## adsorbed CH3Cl on θ-CuAl2(101) with mixed Al/Cu termination
rev-vdW-DF2 results
longest C-H bond length within the adsorbate: 1.10 Å
C-Cl bond length within the adsorbate: 1.80 Å